r²SCAN+rVV10 gives RuLa$_{4}$Cl$_{5}$ (C2/m, No. 12) a PDOS(E$_{F}$) of lanthanum 5d orbitals per eV per atom of La of 0.39, a PDOS(E$_{F}$) of lanthanum 4f orbitals per eV per atom of La of 0.035, a PDOS(E$_{F}$) of ruthenium 4d orbitals per eV per atom of Ru of 0.12 and a PDOS(E$_{F}$) of chlorine 3p orbitals per eV per atom of Cl of 0.010.

DFT-r2SCAN predicts that Ga$_{2}$Pt$_{5}$La (Immm, No. 71) has a PDOS(E$_{F}$) of lanthanum 5d orbitals per eV per atom of La of 0.67, a PDOS(E$_{F}$) of lanthanum 4f orbitals per eV per atom of La of 0.067, a PDOS(E$_{F}$) of platinum 5d orbitals per eV per atom of Pt of 0.28, a PDOS(E$_{F}$) of gallium 4s orbitals per eV per atom of Ga of 0.062 and a PDOS(E$_{F}$) of gallium 4p orbitals per eV per atom of Ga of 0.36.

DFT-r2SCAN gives In$_{8}$Y (I4/mmm, No. 139) a PDOS(E$_{F}$) of yttrium 4d orbitals per eV per atom of Y of 0.75, a PDOS(E$_{F}$) of indium 5s orbitals per eV per atom of In of 0.11 and a PDOS(E$_{F}$) of indium 5p orbitals per eV per atom of In of 0.28.

DFT-r2SCAN gives Cu$_{2}$Ba$_{2}$AsP (P$\bar{6}$m2, No. 187) a PDOS(E$_{F}$) of barium 5d orbitals per eV per atom of Ba of 0.15, a PDOS(E$_{F}$) of copper 3d orbitals per eV per atom of Cu of 0.037, a PDOS(E$_{F}$) of arsenic 4s orbitals per eV per atom of As of 0.001, a PDOS(E$_{F}$) of arsenic 4p orbitals per eV per atom of As of 0.14 and a PDOS(E$_{F}$) of phosphorus 3p orbitals per eV per atom of P of 0.034.

r²SCAN+U gives RuMnCaSrO$_{6}$ (P2$_{1}$, No. 4) a PDOS(E$_{F}$) of strontium 4d orbitals per eV per atom of Sr of 0.005, a PDOS(E$_{F}$) of calcium 3d orbitals per eV per atom of Ca of 0.005, a PDOS(E$_{F}$) of manganese 3d orbitals per eV per atom of Mn of 0.34, a PDOS(E$_{F}$) of ruthenium 4d orbitals per eV per atom of Ru of 0.17 and a PDOS(E$_{F}$) of oxygen 2p orbitals per eV per atom of O of 0.062.

DFT-r2SCAN gives Ni2Cu3 (R-3m) a PDOS(E$_{F}$) of nickel 3d orbitals per eV per atom of Ni of 0.90 and a PDOS(E$_{F}$) of copper 3d orbitals per eV per atom of Cu of 0.10.

DFT-r2SCAN gives SnPd$_{2}$La$_{2}$ (P4/mbm, No. 127) a PDOS(E$_{F}$) of lanthanum 5d orbitals per eV per atom of La of 0.64, a PDOS(E$_{F}$) of lanthanum 4f orbitals per eV per atom of La of 0.084, a PDOS(E$_{F}$) of palladium 4d orbitals per eV per atom of Pd of 0.11, a PDOS(E$_{F}$) of tin 5s orbitals per eV per atom of Sn of 0.031 and a PDOS(E$_{F}$) of tin 5p orbitals per eV per atom of Sn of 0.42.

DFT-r2SCAN gives Cu$_{2}$Fe$_{2}$Sr$_{3}$As$_{4}$ (P2/c, No. 13) a PDOS(E$_{F}$) of strontium 4d orbitals per eV per atom of Sr of 0.10, a PDOS(E$_{F}$) of iron 3d orbitals per eV per atom of Fe of 0.48, a PDOS(E$_{F}$) of copper 3d orbitals per eV per atom of Cu of 0.054, a PDOS(E$_{F}$) of arsenic 4s orbitals per eV per atom of As of 0.003 and a PDOS(E$_{F}$) of arsenic 4p orbitals per eV per atom of As of 0.080.